1. Ta4W3Ru (Pmmm): r2SCAN Im ε_inter at ħω = 0.5 eV 67, Im ε_inter at ħω = 0.75 eV 39, Im ε_inter at ħω = 1 eV 34, Im ε_inter at ħω = 1.25 eV 38, Im ε_inter at ħω = 1.5 eV 32, Im ε_inter at ħω = 2 eV 24